Simulation summary

Q: What does DFT (r2SCAN) give for a (01-18)-oriented LiNO3 surface (R-3c)?
A: The surface energy γ is 0.3 J/m2.

Task: estimate the DFT (r2SCAN) result for a (013)-oriented Nb5TcNi2B6 surface (Amm2) (NM calculation).
Answer: surface energy γ 3.0 J/m2

Q: What does DFT (r2SCAN) give for a (211)-oriented C15 ErPt2 surface?
A: The surface energy γ is 1.7 J/m2.

Q: What does r²SCAN+rVV10 give for a (001)-oriented Zn2SnP2Te surface (I-4m2)?
A: The surface energy γ is 0.8 J/m2.

Q: What does r²SCAN+rVV10 give for a (120)-oriented PbSn3O8 surface (P2)?
A: The surface energy γ is 1.7 J/m2.

Q: What does DFT (r2SCAN) give for the (100) surface of Ge5P6 (C2/m)?
A: The surface energy γ is 0.0 J/m2.

Task: estimate the r²SCAN+rVV10 result for the (103) surface of Na4InGa3Bi2Sb14 (Pm) (remark: may be polar).
Answer: surface energy γ 0.6 J/m2

Q: What does r²SCAN+rVV10 give for a (11-20)-oriented WMo3As8Te8 surface (P3m1) (remark: perhaps lowered by a distortion)?
A: The surface energy γ is 1.0 J/m2.

Task: estimate the DFT (r2SCAN) result for a (001)-oriented Li2Ti3Pd2AgIn3 surface (Imm2) (remark: may be polar).
Answer: surface energy γ 1.4 J/m2

Task: estimate the r²SCAN+rVV10 result for a (112)-oriented SrCu2Ge2 surface (I4/mmm).
Answer: surface energy γ 1.1 J/m2

Task: estimate the r²SCAN+rVV10 result for the (11-1) face of (C2H6)(CH4)(HCl)2(PBrF2) (P1).
Answer: surface energy γ 0.1 J/m2

Q: What does DFT (r2SCAN) give for a (010)-oriented YBi15O24 surface (Pm) (remark: may be polar)?
A: The surface energy γ is 0.5 J/m2.